Calculated properties

DFT-PBE gives rocksalt scandium phosphide(0 0 1) surface (10.6 Å film) a surface energy σ of 0.75 J/m2.
DFT (r2SCAN) gives a (0 0 1)-oriented surface of lautite (CuAsS) [Pnma] (5.5 Å film) (remark: doubtful: it includes the strain energy of another functional's geometry) a surface energy σ of 0.92 J/m2.
MEAM (force field) predicts that AlMg(10-10) surface [R-3m] (3.5 Å film) has a surface energy σ of 0.60 J/m2.
DFT (r2SCAN) predicts that gamma-triphosphorus pentanitride(1 0 0) surface [Imm2] (5.2 Å film) has a surface energy σ of 1.98 J/m2.
PBE+D3 predicts that antifluorite potassium selenide(1 1 1) surface [Fm-3m] (17.2 Å film) (remark: doubtful: it includes the strain energy of another functional's geometry) has a surface energy σ of 0.24 J/m2.
rVV10 predicts that the (100) surface of NbWGe2Si2 [C2/m] (16.3 Å film) (remark: doubtful: it includes the strain energy of another functional's geometry) has a surface energy σ of 1.73 J/m2.
vdW-DF2 predicts that MnP-type nickel monosilicide(1 1 0) surface (5.6 Å film) (remark: doubtful: it includes the strain energy of another functional's geometry) has a surface energy σ of 1.70 J/m2.
DFT (r2SCAN) predicts that Ta2ZrC3(10-10) surface [P-3m1] (5.5 Å film) has a surface energy σ of 3.79 J/m2.
MACE-MPA-0 (machine-learned potential) gives the (100) surface of PtPdSi [I-4m2] (10.2 Å film) (remark: doubtful) a surface energy σ of 1.29 J/m2.
DFT-PBE predicts that the (110) surface of zinc-blende BP [F-43m] (9.6 Å film) (remark: doubtful: it includes the strain energy of another functional's geometry) has a surface energy σ of 2.02 J/m2.
MACE-MPA-0 (machine-learned potential) gives monoclinic cobalt monogermanide(1 0 0) surface (5.8 Å film) a surface energy σ of 1.69 J/m2.
optB88-vdW predicts that the (110) surface of Ti2CN [P4/mmm] (12.9 Å film) (remark: doubtful: it includes the strain energy of another functional's geometry) has a surface energy σ of 1.73 J/m2.
DFT (r2SCAN) predicts that Al2InBSb4(11-20) surface [R3m] (10.5 Å film) (remark: doubtful: it includes the strain energy of another functional's geometry) has a surface energy σ of 0.38 J/m2.
DFT (r2SCAN) predicts that gallium niobate(0 1 0) surface [Cmmm] (6.7 Å film) has a surface energy σ of 0.31 J/m2.
DFT-PBE gives orthorhombic dimolybdenum carbide(0 1 0) surface (6.1 Å film) a surface energy σ of 3.01 J/m2.
PET-OMat-S (machine-learned potential) predicts that the (11-20) surface of HgSnN2 [P3m1] (5.3 Å film) has a surface energy σ of 0.73 J/m2.
DFT (r2SCAN) gives the (101) surface of SrFe2As2 [I4/mmm] (11.3 Å film) (remark: doubtful: it includes the strain energy of another functional's geometry) a surface energy σ of 0.38 J/m2.
DFT (LDA) predicts that In2NAs(11-20) surface [R3m] (5.8 Å film) (remark: doubtful: it includes the strain energy of another functional's geometry) has a surface energy σ of 0.66 J/m2.
DFT (LDA) predicts that ordered TaAs0.5P0.5(0 1 0) surface [Imm2] (10.1 Å film) has a surface energy σ of 2.99 J/m2.
rev-vdW-DF2 predicts that ordered In0.75Ga0.25Te(0 1 0) surface [P-1] (20.9 Å film) (remark: doubtful: it includes the strain energy of another functional's geometry) has a surface energy σ of 0.36 J/m2.
DFT (LDA) gives ordered Ta0.5Nb0.5Se4(1 1 0) surface [P422] (12.5 Å film) (remark: doubtful: it includes the strain energy of another functional's geometry) a surface energy σ of 0.35 J/m2.
DFT-PBEsol predicts that B82-AlZr2(11-20) surface [P6_3/mmc] (7.3 Å film) has a surface energy σ of 1.88 J/m2.
DFT-PBE predicts that AlTa(11-20) surface [R-3m] (4.4 Å film) has a surface energy σ of 1.84 J/m2.
DFT-PBEsol gives Ni2Fe(1 1 0) surface [Pmmm] (6.0 Å film) a surface energy σ of 2.35 J/m2.
EAM (force field) predicts that Ni2Fe3(1 1 0) surface [C2/m] (7.5 Å film) has a surface energy σ of 1.79 J/m2.
PET-OMat-S (machine-learned potential) gives ordered Ga0.5Al0.5N(11-20) surface [R3m] (9.4 Å film) a surface energy σ of 1.99 J/m2.
DFT-PBEsol gives the (10-10) surface of Sc2YN3 [P-3m1] (8.5 Å film) a surface energy σ of 3.14 J/m2.
PET-OMat-S (machine-learned potential) gives CuPt-type In0.5Ga0.5As(11-20) surface (10.4 Å film) a surface energy σ of 0.45 J/m2.
EAM (force field) gives the (111) surface of L12 MgAg3 [Pm-3m] (7.1 Å film) a surface energy σ of 0.76 J/m2.
DFT-PBEsol gives lutetium niobate(0 0 1) surface [P2/c] (7.8 Å film) a surface energy σ of 1.02 J/m2.
DFT (LDA) predicts that the (100) surface of Ga3SbS4 [I4/mmm] (11.0 Å film) (remark: doubtful: it includes the strain energy of another functional's geometry) has a surface energy σ of 0.36 J/m2.
PET-MAD-S 1.6+D3(BJ) (machine-learned potential) gives ordered AlP0.2As0.6Sb0.2(0 1 0) surface [Imm2] (4.1 Å film) a surface energy σ of 0.77 J/m2.